DFT results

Formula  Space group  Method  Result
Th₄GeAsTe₂  P2/m  r2SCAN+rVV10  quadrupole coupling size (As) 13.3 MHz; highest NQR line (As) 6.79 MHz
La₂Pd₄CuSn₃  P4̄m2  r²SCAN  electrons per atom (filled shells, Cu 3d) 9.8; band centre from the Fermi level (filled shells, Cu 3d) -2.36 eV; electrons per atom (filled shells, Sn 5s) 1.4; band centre from the Fermi level (filled shells, Sn 5s) -7.71 eV; electrons per atom (filled shells, Sn 5p) 2.8; band centre from the Fermi level (filled shells, Sn 5p) -2.71 eV
HfSiSe  P4/nmm  r²SCAN  colour CIELAB (L*) 65; colour CIELAB (a*) -1; colour CIELAB (b*) -5; colour CIELAB (C*) 5
Y₄PdAl₃  P4/mmm  r²SCAN  nearest neighbours (Y–Pd) 3.04 Å; nearest neighbours (Y–Al) 3.11 Å
Hf₆Rh₇Al₁₆  Fm3̄m  r²SCAN  interband ε2 (0.5 eV) 80; interband ε2 (0.75 eV) 44; interband ε2 (1 eV) 29; interband ε2 (1.25 eV) 18; interband ε2 (1.5 eV) 18; interband ε2 (2 eV) 15
FeNiPt2  Pmmm  r²SCAN  bulk modulus 224 GPa
CsRb₄CuSb₂  R3̄m  HSE  theoretical band gap 1.52 eV
Zn2OS  I-42d  r²SCAN  mean Bader basin volume (Zn) 11.7 Å³; mean Bader basin volume (O) 13.5 Å³; mean Bader basin volume (S) 24.0 Å³
Ag(C₄H₄N₂)(NO₂)  C2/c  r2SCAN+rVV10  electron mass (at 2° from a) 1.2 m_e; electron mass (along b) 1.8 m_e; electron mass (at 2° from the normal to the ab plane) 1.9 m_e
Pd₄SnSb  Pnma  r²SCAN  states at the Fermi level 0.25 per eV per atom
Ca₃Cu₈  Im3̄m  r²SCAN  bulk modulus 72 GPa
Rh2IrPt  P4/mmm  r²SCAN  colour CIELAB (L*) 91; colour CIELAB (a*) -1; colour CIELAB (b*) 2; colour CIELAB (C*) 2
SrZn₂AlSn  I4mm  r²SCAN  electrons per atom (filled shells, Zn 3d) 10; band centre from the Fermi level (filled shells, Zn 3d) -7.54 eV; electrons per atom (filled shells, Al 3p) 3.1; band centre from the Fermi level (filled shells, Al 3p) -2.60 eV; electrons per atom (filled shells, Sn 5s) 1.6; band centre from the Fermi level (filled shells, Sn 5s) -7.62 eV
Zr₂MoGa  P4/mmm  r²SCAN  formation energy -0.37 eV per atom
C14H10N2O4S  P-1  HSE  theoretical least direct gap 3.04 eV; theoretical band gap with spin-orbit coupling 3.04 eV
ZnTaNbO6  P21212  r²SCAN  mean electron effective mass 10.00 electron masses
La₈Ge₃SbTe₄  R3̄m  r2SCAN+rVV10  theoretical band gap with spin-orbit coupling 0.00 eV
PtAg₂Au₆  C2/m  r²SCAN  resistivity times mean free path along worst axis 13.0 ×10⁻¹⁶ Ω m²
C₁₃H₉IN₂O₂  P1̄  r2SCAN+rVV10  electrons per atom (filled shells, C 2p) 2.8; band centre from the valence band top (filled shells, C 2p) -4.77 eV; electrons per atom (filled shells, H 1s) 0.7; band centre from the valence band top (filled shells, H 1s) -5.80 eV; electrons per atom (filled shells, O 2p) 4.4; band centre from the valence band top (filled shells, O 2p) -3.84 eV
Sc5Mg2Ni2Au  P4/mbm  r²SCAN  nearest neighbours (Sc–Ni) 2.55 Å; nearest neighbours (Sc–Au) 2.90 Å; nearest neighbours (Mg–Ni) 3.05 Å
NaNb₃Te₄O₁₆  P2₁/m  r²SCAN  electron mass (along b) 0.56 m_e
Mg₄Ga₅  C2/m  r²SCAN  mean Bader charge (Mg) 1.51 e; mean Bader charge (Ga) -1.21 e
C₆H₁₈O₆P₃RuS₆  C2/c  r2SCAN+rVV10  field gradient Vzz (Ru) -16.9 ×10²¹ V/m²; field gradient's asymmetry (Ru) 0.03; quadrupole coupling size (Ru) 188 MHz; highest NQR line (Ru) 56.3 MHz
KYPaS₄  Imma  r2SCAN+rVV10  mean electron effective mass 1.90 electron masses